r2SCAN+rVV10 gives Sr2GaSbSe5 (Cmc21, #36) an electric field gradient (EFG) Vzz at gallium nuclei of -3.33 ×10²¹ V/m², a (Vxx − Vyy)/Vzz at the Ga site of 0.46, a Ga quadrupolar coupling magnitude of 13.8 MHz, a position of the highest-frequency peak in the gallium NQR spectrum of 7.12 MHz, an electric field gradient (EFG) Vzz at antimony nuclei of -10.0 ×10²¹ V/m² and a (Vxx − Vyy)/Vzz at the Sb site of 0.07.
DFT (r2SCAN) predicts that ZrRh (Pm-3m) has a 4d-projected electron count per Zr site in the occupied bands of 2.9, a band center ε_4d − EF of occupied Zr states of -3.06 eV, a 4d-projected electron count per Rh site in the occupied bands of 8.3 and a band center ε_4d − EF of occupied Rh states of -3.27 eV.
DFT (r2SCAN) gives Pt9In2Sb (P4/mmm) (remark: metallic, and in good metals electrons carry most of the heat) a ratio of bulk to shear moduli (K/G) of 3.38, a P-wave velocity VP of 4.12 km s⁻¹, a transverse sound velocity of 1.90 km s⁻¹, an average elastic wave velocity vm of 2.14 km s⁻¹, a Debye temperature TD of 251 K and a minimum phonon thermal conductivity of 0.68 W m⁻¹ K⁻¹.
DFT (r2SCAN) gives Ag3Sn (I4/mmm, #139) a hyperbolic spectral bandwidth Δ(ħω) of 0.00 eV and a mean ε2 over 800–2500 nm (interband only, no Drude term) of 30.